Simulation summary

We ran the learned potential PET-MAD (at r²SCAN's structures) on TaPt5Si (space group P4/mmm, No. 123) and found that its ML-potential formation energy E_form is -0.720 eV/atom, its MLIP energy relative to the mixture or to the other trial is 39 meV/atom and its P_MLIP (DFT cell) is 0.4 GPa.

When Sr3Al2Ge4 (space group C2/m) is calculated with DFT-r2SCAN, the theoretical density is 4.56 g/cm^3, the E_compound − E_competing phases is -1 meV/atom, the atomisation energy per atom is 3.71 eV/atom and the density of states at the Fermi energy is 0.02 per eV per atom.

When NaCdP (space group Pnma, No. 62) is calculated with DFT-HSE06, the mean atomic volume is 21.0 A^3/atom.

When NaBaBiF6 (space group P3) is calculated with DFT-r2SCAN, the E_f is -3.23 eV/atom.

We ran DFT-r2SCAN on Hf2N2Se (space group Immm, No. 71) and found that its ε_inf is 7.49.

We ran DFT-r2SCAN on LiScSi (space group P-62m) and found that its width of the spectral range with hyperbolic behavior is 0.00 eV, its metric chroma (C*) is 3, its CIE 1976 lightness (L*) is 78, its colour coordinate a* is 1, its CIELAB b* is -2 and its lowest plasma energy Ep over electric-field directions is 1.35 eV.

When MgSnP2 (space group Pmc2_1, No. 26) is calculated with DFT-HSE06, the calculated smallest valence-to-conduction band separation at the same k-point is 1.48 eV.

We ran DFT-r2SCAN on RbYO2 (space group P6_3/mmc, No. 194) and found that its mean atomic volume is 17.1 A^3/atom.